Simulation summary

SrLaVTcO6 [Pc] by DFT (r2SCAN) → magnetization M 0.10 Bohr magnetons per atom
Fe<sub>4</sub>B<sub>6</sub>O<sub>13</sub> [I-42m, No. 121] by r²SCAN+U → largest atomic magnetic moment 3.34 μ_B, volume magnetization μ<sub>0M</sub> 0.00 T, energy of the lowest non-ferromagnetic order relative to the ferromagnetic state -30 meV per magnetic atom
TbAuAs<sub>2</sub> [Cmce, No. 64] by DFT (r2SCAN) → cell volume per atom 20.5 Å3/atom
BaPbTi<sub>2</sub>O<sub>6</sub> [I4mm, No. 107] by DFT (r2SCAN) → calculated density 6.83 g/cc, energy above the convex hull of competing phases 5 meV/atom
K<sub>2</sub>FeIO<sub>6</sub> [R-3m, No. 166] by r²SCAN+U → cell volume per atom 13.4 Å3/atom
LaTcAsO [P4/nmm, No. 129] by DFT (r2SCAN) → largest atomic magnetic moment 0.83 μ_B, volume magnetization μ<sub>0M</sub> 0.14 T, absolute spin polarisation at the Fermi level 13 %, energy of the lowest non-ferromagnetic order relative to the ferromagnetic state 17 meV per magnetic atom
BaIr<sub>4</sub>B<sub>4</sub> [P4<sub>2</sub>/n, No. 86] by DFT-PBEsol → cell volume per atom 13.2 Å3/atom
RuMoF6 [R-3] by r²SCAN+rVV10 → largest atomic magnetic moment 1.57 μ_B, volume magnetization μ<sub>0M</sub> 0.23 T, energy of the lowest non-ferromagnetic order relative to the ferromagnetic state 28 meV per magnetic atom
TlLuO<sub>2</sub> [R-3m, No. 166] by DFT (r2SCAN) → ΔH<sub>f</sub> -2.55 eV atom⁻¹
TiAuAl [F-43m, No. 216] by DFT (r2SCAN) → calculated density 8.08 g/cc, E<sub>coh</sub> per atom 4.41 eV atom⁻¹
RbFeZnAs2 [I-4m2] by r²SCANh → theoretical minimum direct energy gap 1.09 eV, calculated density 4.93 g/cc
NaFeSn<sub>2</sub>O<sub>6</sub> [Pm, No. 6] by r²SCAN+U → largest atomic magnetic moment 3.97 μ_B, volume magnetization μ<sub>0M</sub> 0.00 T, energy of the lowest non-ferromagnetic order relative to the ferromagnetic state -78 meV per magnetic atom